Simulation summary

| formula | symmetry | method | remark | result |
|---|---|---|---|---|
| cubic SrCaInSn | F$\bar{4}$3m | r2SCAN | - | interband ε2 (3 eV) 7.6; interband ε2 (5 eV) 4.8 |
| triclinic C$_{16}$H$_{22}$Br$_{6}$F$_{2}$N$_{2}$Sn | P$\bar{1}$ | r2SCAN+rVV10 | - | mean Bader charge (N) -1.08 e; mean Bader charge (H) 0.15 e; mean Bader charge (Sn) 1.80 e; mean Bader charge (C) 0.11 e; mean Bader charge (Br) -0.56 e; mean Bader charge (F) -0.70 e |
| orthorhombic SrMgSi | Pnma | r2SCAN | - | electrons per atom (filled shells, Si 3p) 4.4; band centre from the valence band top (filled shells, Si 3p) -1.79 eV |
| monoclinic La$_{2}$Co | C2/m | r2SCAN | - | absorption of a small sphere in water (400 to 700 nm) 14 μm²/μm³; absorption of a small sphere in water (700 to 1350 nm) 4.7 μm²/μm³ |
| rhombohedral LiTlAg$_{2}$Br$_{6}$ | R3 | r2SCAN+rVV10 | - | electrons per atom (filled shells, Tl 6s) 1.2; band centre from the valence band top (filled shells, Tl 6s) -6.45 eV; electrons per atom (filled shells, Tl 6p) 1.4; electrons per atom (filled shells, Ag 4d) 9.9; band centre from the valence band top (filled shells, Ag 4d) -2.20 eV; electrons per atom (filled shells, Br 4p) 5.4 |
| monoclinic SrCa$_{2}$F$_{7}$ | Cm | r2SCAN | - | electron mass (along a) 27 m_e |
| rhombohedral Ba$_{3}$WO$_{6}$ | R$\bar{3}$ | r2SCAN | - | electron mass (in the ab plane) 1.1 m_e; electron mass (along c) 1.3 m_e |
| rhombohedral HgCd$_{4}$Te$_{5}$ | R3m | r2SCAN + SOC | - | valence spin splitting 0.00 meV; conduction spin splitting 0.00 meV; conduction spin splitting coefficient α 0.20 eV Å |
| tetragonal CaFeRhP$_{2}$ | I$\bar{4}$m2 | r2SCAN | - | volume 16 Å³ per atom |
| Fe2Sb3As | Pm | r2SCAN | - | elastic constant (C44) 50.7 GPa; elastic constant (C55) 95.2 GPa; elastic constant (C66) 82.0 GPa; elastic constant (C15) 3.9 GPa; elastic constant (C25) 8.0 GPa; elastic constant (C35) -7.2 GPa |
| Zr3In7 | C2/m | r2SCAN | - | volume 22 Å³ per atom |
| tetragonal Ba$_{4}$P$_{2}$O | I4mm | r2SCAN+rVV10 | - | hole mass (in the ab plane) 0.36 m_e; hole mass (along c) 1.5 m_e |
| orthorhombic LaNi$_{2}$Cu$_{10}$ | Fmmm | r2SCAN | - | width of hyperbolic range 0.00 eV; mean interband ε2 from 800 to 2500 nm 48 |
| orthorhombic SrRuAl$_{4}$ | Pmma | r2SCAN | - | states at the Fermi level 0.47 per eV per atom |
| orthorhombic SrCeS$_{3}$ | Pnma | r2SCAN shifted to the HSE06 gap | - | calculated onset above band gap 0.22 eV; onset of direct absorption at 10 per μm 1.88 eV; direct absorption at 589 nm 18 per μm; efficiency of an ideal solar cell 0.5 μm thick by direct absorption 25.0 % |
| monoclinic CoGaF$_{5}$ | C2/c | r2SCAN+U | elastically unstable | elastic constant (C11) 190 GPa; elastic constant (C12) 15.9 GPa; elastic constant (C13) 66.2 GPa; elastic constant (C22) 143 GPa; elastic constant (C23) 52.9 GPa; elastic constant (C33) 154 GPa |